DFT results

[DFT-HSE06] In₂Ga₃PAs₄ in #8: calculated widest gap near the Fermi level = 0.978 eV, calculated gap between filled and empty levels = 0.978 eV
[DFT-r2SCAN] VAl₄O₇ in #63: largest spin moment on one atom = 2.405 μB
[HSEsol] Mn2Fe4PdNi5 in P2/m, neutral Ni vacancy (next to 6 Fe, 2 Mn, 3 Ni and 1 Pd), 24-atom cell: density of states within about 0.4 eV of the Fermi level = 0.382 states/eV per atom, spin polarisation near the Fermi level = -41.51 %, net spin moment of the cell = 46.65 μB, largest spin moment on one atom = 3.887 μB
[DFT-PBEsol] Ca₂CuO₃ in #71, Sr-for-Ca substitution, sublattice concentration 1/10: density of states within about 0.4 eV of the Fermi level = 0.127 states/eV per atom
[BEEF-vdW] V3N2 in R-3c, neutral V vacancy, 40-atom cell, V-rich (remark: doubtful: it includes the strain energy of another functional's geometry): formation energy = 1.9 eV
[DFT-r2SCAN] Pt2NiCuAl6 in P3m1, Zn substituting for Al (next to 3 Cu and 3 Pt), 1 in 24: density of states within about 0.4 eV of the Fermi level = 0.194 states/eV per atom
[EAM (force field)] Ni5CuAu3 in Imm2: bulk modulus = 124 GPa
[HISS] YAgS₂ (100) in #5, slab thickness = 16.6 Å: ionization potential = 7.0 eV
[PET-OMat-S (machine-learned potential)] Ta₅Sn in #65 (remark: without LO-TO splitting): highest zone-center phonon = 201 cm-1
[rev-vdW-DF2] TaSiC₂ in #115, neutral C monovacancy (next to 2 Si and 2 Ta), vs. pure elements, 32 atoms/cell (remark: doubtful: it includes the strain energy of another functional's geometry): formation energy = 1.8 eV
[DFT-r2SCAN] GeTiTe₃, neutral Te monovacancy in a sheet, 30-site supercell: density of states within about 0.4 eV of the Fermi level = 0.278 states/eV per atom, spin polarisation near the Fermi level = 74.36 %, net spin moment of the cell = 5.995 μB, largest spin moment on one atom = 1.042 μB
[DFT-r2SCAN] HfTiNi₂, (11-20)-oriented film, approximately 8 Å thick, indexed in the ordered unit cell, with Pd on the outermost Ni sites: density of states within about 0.2 eV of the Fermi level = 0.790 states/eV per atom
[DFT-r2SCAN] MgGa₂O₄ in #160: highest zone-centre vibration of the computed cell = 720.6 cm⁻¹
[DFT-r2SCAN] Se (001) in #63, slab thickness = 11.3 Å: work function = 4.8 eV [expt.: Se (grey, P3121): work function 5.9 eV]
[HSEsol] Sr₂ScBiO₆ in #148: electron effective mass = 0.61 m_e
[DFT-PBEsol] YFeCrSi₂ in #119 (remark: without LO-TO splitting): highest zone-center phonon = 425 cm-1
[HSE12] Mg5Pt20Zn13Sn2 in P1, far pair: density of states within about 0.4 eV of the Fermi level = 0.173 states/eV per atom
[r²SCAN+SOC] Ti₅TaRu₆ (001) in #71, slab thickness = 13.0 Å: work function = 4.5 eV
[SevenNet-0 (machine-learned potential)] Ca3Mg2Cu2P4 in P-3m1, neutral Cu vacancy, 33-atom cell, from the pure elements: formation energy = 0.4 eV
[r²SCAN+rVV10] Sc₂Ti₃Mn₃P₄ in #25 (remark: doubtful): magnetic moment = 0.6 μB/atom
[DFT-HSE06] Mg₄IrCu in #123, neutral C interstitial, 24-site supercell: density of states within about 0.4 eV of the Fermi level = 0.224 states/eV per atom
[DFT-r2SCAN] Ta₄N₅ (100) in #87, slab thickness = 3.4 Å: work function = 3.0 eV
[DFT (LDA)] Sc₄GaC₂Bi (11-20) in #187, slab thickness = 5.0 Å (remark: doubtful: it includes the strain energy of another functional's geometry): surface energy = 1.7 J/m2
[rVV10] SnB₂O₃F₂ in #157: elastic constant C13 = 21.18 GPa, elastic constant C33 = 76.44 GPa, elastic constant C44 = 30.43 GPa, Poisson's ratio (Hill average) = 0.213